First-principles data

CsRbSnGeI4Br2 in P21; r2SCAN+rVV10; formation energy -1.06 eV/atom
BiW2S4Cl2F in P1; r2SCAN; formation energy -1.15 eV/atom
BiRhSe in P2_13; r2SCAN+rVV10; formation energy -0.50 eV/atom
Hf2N2Te in I4/mmm; PBEsol; formation energy -1.42 eV/atom
Ag32O16N15HS8 in P1; r2SCANh; formation energy -0.04 eV/atom
Li12Cu10Te11 in C2; r2SCAN+rVV10; formation energy -0.64 eV/atom
Zr2CdN in P6_3/mmc; PBEsol; formation energy -1.08 eV/atom
Hf8HgZn2C6Bi in P2_1/m; r2SCAN; formation energy -0.81 eV/atom
Mg4TiO5 in I4/mmm; r2SCAN; formation energy -2.83 eV/atom
AgZn2BSe4 in I-42m; r2SCAN; formation energy -0.49 eV/atom
Ba2MgTeO6 in P-3m1; r2SCAN; formation energy -2.51 eV/atom
CrTiO3 in P-1; r2SCAN+U; formation energy -2.75 eV/atom
BaY2Te4 in I-42d; r2SCAN+rVV10; formation energy -1.74 eV/atom
Ni2AlSe4 in R-3m; r2SCAN+rVV10; formation energy -0.56 eV/atom
AgSc15O15(SeO3)7(SeO4) in P1; r2SCAN; formation energy -2.57 eV/atom
Mg2ZnTeO6 in Pna2_1; r2SCAN+rVV10; formation energy -2.10 eV/atom